Simulation summary

Q: What does r²SCAN give for SrPdTl2 (Cmcm) (r2SCAN structure, axes a < c < b)?
A: The product of bulk resistivity and electron mean free path for current along a, with constant mean free path is 13.3 ×10⁻¹⁶ Ω m², the resistivity–mean free path product for transport along b, constant-λ approximation is 19.1 ×10⁻¹⁶ Ω m², the resistivity–mean free path product for transport along c, constant-λ approximation is 16.4 ×10⁻¹⁶ Ω m² and the constant-mean-free-path ρλ (harmonic mean over the three principal axes) is 15.9 ×10⁻¹⁶ Ω m².

Task: estimate the r²SCAN result for Cr on Si's site in diamond cubic Si (Fd-3m) (net spin 2 μB at charge 0 and 3 μB at charge -1) (remark: may be a broken-symmetry spin state; one charge would lose its carrier to a band; such energies were too low in their lab check).
Answer: vertical absorption energy for exciting an electron from the defect at charge -1 to the conduction band 0.14 eV and E_em for hole capture at q = -1 (vertical, if radiative) 0.64 eV

Q: What does ωB97M(2) with measured sublimation enthalpies give for the reaction 1/2 [RuF5]2(g) + 5 Al(CH3)3(g) → Ru(s) + 5 Al(CH3)2F(g) + 5 CH3(g) (remark: the same calculation in ωB97M-V missed its lab check)?
A: The ΔH_rxn(298 K) is -2.98 eV.

Q: What does PBE0-D3(BJ)//ωB97X-D3(BJ) give for the gas-phase oxidative addition Co(CH2CHCH2)(CO)2 + H2 → CoH2(CH2CHCH2)(CO)2 (remark: the same calculation in ωB97M-V missed its lab check on activation energies)?
A: The singlet TS enthalpy at 298 K with respect to the isolated reactants (step 1 of 2) is 0.5 kJ/mol.

Task: estimate the PBEsol on HSE06 geometries result for Ti on In's site next to interstitial O in bixbyite In2O3 (Ia-3) (charge 0, spin 1/2, on the In site with 6 O at a mean 2.19 Å, about C1 symmetry, nucleus: Ti with 7 O at 1.85 to 2.23 Å, part of the defect, 1.85 Å from the atom with the most spin) (remark: not checked against measurements; this charge is never the stable one).
Answer: ⁴⁷Ti QCC -38.4 MHz

Q: What does r²SCAN give for an In atom (neighbours O at 2.15, 2.17, 2.27 and 2.37 Å; nearest metal Zn at 2.95 Å; 2.23 Å from the defect) with the most spin in its sphere at an O vacancy holding one H (charge 0; as H on metal; the missing O was bonded to 2 In, 1 Ga and 1 Zn; nearest metals Ga at 2.1 Å, In at 2.2 Å, Zn at 2.3 Å, In at 2.3 Å and Zn at 3.3 Å) in non-crystalline InGaZnO4 (remark: not checked against measurements; a learned potential made the glass; the structure isn't a minimum in HSE06; it may ionize in a larger cell; this method's Ga and In couplings were 30 to 70% too small in two measured radicals; the isotropic part lacks core polarization; this form is never the stable one in HSE06)?
A: The isotropic hyperfine constant A_iso of ¹¹⁵In is 6574 MHz, the ¹¹⁵In A-tensor principal value (smallest by absolute value) is 6499 MHz, the ¹¹⁵In hyperfine interaction along the principal axis of second-strongest coupling is 6501 MHz and the A_max(¹¹⁵In) (hyperfine principal value of largest magnitude) is 6722 MHz.

Q: What does r²SCAN-D4//ωB97X-D3(BJ) give for the reaction BCl2Br(g) + e⁻ → BClBr⁺(g) + Cl⁻(g) + e⁻ (remark: not checked against measurements)?
A: The thermodynamic threshold energy at 0 K is 8.70 eV.

Task: estimate the r²SCAN+rVV10 result for the reaction O-[C3H9Si]* + MoF6 → O-MoF5* + [C3H9Si]F at a full inhibitor layer of (dimethylamino)trimethylsilane (bound by SiMe3(NMe2) + H* → SiC3H9* + C2H7N; 2.7 per nm²), less one molecule per cell, on a-Al2O3 slab with 7.2 surface OH per nm² (1.11 nm² cell) (remark: not checked against measurements; an unconfirmed saddle; one patch of a glass that a learned potential made; the slab has a lower form).
Answer: TS energy relative to separated reactants 0.03 eV and activation barrier relative to the adsorbed state 1.06 eV